First-principles data

O$_7$Sb$_3$V [P$\bar{1}$] | GGA-PBEsol | density: 5.17 g cm⁻³ | E$_{compound}$ − E$_{competing}$ phases: -11 meV/atom
SrNd3Ni2O8 [Amm2] | r2SCAN+U | density: 7.13 g cm⁻³ | E$_{compound}$ − E$_{competing}$ phases: -4 meV/atom
FeO$_{12}$P$_3$Ti$_2$ [R$\bar{3}$c] | r2SCAN+U | density: 3.28 g cm⁻³ | E$_{compound}$ − E$_{competing}$ phases: 12 meV/atom
Bi$_3$Se$_2$ [R$\bar{3}$m] | r2SCAN+rVV10 | density: 8.69 g cm⁻³ | E$_{compound}$ − E$_{competing}$ phases: 76 meV/atom | energy of cohesion: 2.83 eV/atom | density of states at the Fermi level: 0.53 per eV per atom
Ba$_3$GaO$_5$ [I4/mcm] | r2SCAN meta-GGA | density: 6.02 g cm⁻³ | E$_{compound}$ − E$_{competing}$ phases: 56 meV/atom | energy of cohesion: 5.07 eV/atom | density of states at the Fermi level: 0.58 per eV per atom
Au$_3$Sc [Pmmn] | r2SCAN meta-GGA | density: 14.71 g cm⁻³ | E$_{compound}$ − E$_{competing}$ phases: 10 meV/atom | energy of cohesion: 4.26 eV/atom | density of states at the Fermi level: 0.38 per eV per atom
pyrochlore F$_6$Hg$_2$Ni$_2$O | r2SCAN meta-GGA | density: 7.78 g cm⁻³ | E$_{compound}$ − E$_{competing}$ phases: -46 meV/atom | energy of cohesion: 3.47 eV/atom
CaS$_4$Sc$_2$ [Pnma] | r2SCAN+rVV10 | density: 2.98 g cm⁻³ | E$_{compound}$ − E$_{competing}$ phases: -12 meV/atom | energy of cohesion: 5.58 eV/atom
D019 Ti3Ga [P63/mmc] | r2SCAN meta-GGA | density: 5.48 g cm⁻³ | E$_{compound}$ − E$_{competing}$ phases: -1 meV/atom | energy of cohesion: 4.57 eV/atom | density of states at the Fermi level: 0.60 per eV per atom
Fe-langasite Fe$_3$O$_{14}$SbSi$_2$Sr$_3$ | r2SCAN+U | density: 4.45 g cm⁻³ | E$_{compound}$ − E$_{competing}$ phases: -2 meV/atom
GaGd$_3$O [Pm$\bar{3}$m] | r2SCAN meta-GGA | density: 8.61 g cm⁻³ | E$_{compound}$ − E$_{competing}$ phases: 55 meV/atom | energy of cohesion: 5.03 eV/atom | density of states at the Fermi level: 0.41 per eV per atom
Al$_2$Ca$_2$MgO$_{12}$Si$_3$ [P$\bar{1}$] | r2SCAN meta-GGA | density: 3.36 g cm⁻³ | E$_{compound}$ − E$_{competing}$ phases: 6 meV/atom | energy of cohesion: 6.30 eV/atom
Pr2Ga2I [P63/mmc] | rev-vdW-DF2 | density: 6.78 g cm⁻³ | E$_{compound}$ − E$_{competing}$ phases: -20 meV/atom | density of states at the Fermi level: 0.39 per eV per atom
Cd4GeSe6 [Cc] | r2SCAN meta-GGA | density: 5.54 g cm⁻³ | E$_{compound}$ − E$_{competing}$ phases: 8 meV/atom | energy of cohesion: 2.75 eV/atom; vs experiment: density 5.57 g/cm³ (monoclinic, experimental density)
STeZr [P$\bar{3}$m1] | rev-vdW-DF2 | density: 5.38 g cm⁻³ | E$_{compound}$ − E$_{competing}$ phases: 53 meV/atom | density of states at the Fermi level: 0.32 per eV per atom
GeSY$_2$ [I4$_1$/amd] | r2SCAN meta-GGA | density: 4.99 g cm⁻³ | E$_{compound}$ − E$_{competing}$ phases: -29 meV/atom | density of states at the Fermi level: 0.13 per eV per atom
La3SiSb [Pnma] | r2SCAN+rVV10 | density: 5.80 g cm⁻³ | E$_{compound}$ − E$_{competing}$ phases: 45 meV/atom | energy of cohesion: 5.03 eV/atom | density of states at the Fermi level: 0.66 per eV per atom
Ge$_4$S$_3$Se [P$\bar{1}$] | r2SCAN+D4 | density: 4.40 g cm⁻³ | E$_{compound}$ − E$_{competing}$ phases: 21 meV/atom
ClO$_3$PmTi [C2/m] | HSE06 hybrid DFT | density: 4.86 g cm⁻³ | E$_{compound}$ − E$_{competing}$ phases: -10 meV/atom
LiSe$_2$Sm [R$\bar{3}$m] | r2SCAN meta-GGA | density: 5.40 g cm⁻³ | E$_{compound}$ − E$_{competing}$ phases: -25 meV/atom
Ba3Ru2TaO9 [P63/mmc] | r2SCAN meta-GGA | density: 7.68 g cm⁻³ | E$_{compound}$ − E$_{competing}$ phases: -1 meV/atom | energy of cohesion: 6.01 eV/atom | density of states at the Fermi level: 0.24 per eV per atom
BaClO$_2$Sb [Cmcm] | r2SCAN meta-GGA | density: 5.15 g cm⁻³ | E$_{compound}$ − E$_{competing}$ phases: -49 meV/atom | energy of cohesion: 4.64 eV/atom
AgHg$_2$InTe$_4$ [I$\bar{4}$2m] | r2SCAN meta-GGA | density: 6.77 g cm⁻³ | E$_{compound}$ − E$_{competing}$ phases: 0 meV/atom | energy of cohesion: 2.20 eV/atom
holmium oxysulfide (Ho$_2$O$_2$S) [P$\bar{3}$m1] | r2SCAN+rVV10 | density: 8.23 g cm⁻³ | E$_{compound}$ − E$_{competing}$ phases: -118 meV/atom; vs experiment: density 8.02 g/cm³ (X-ray)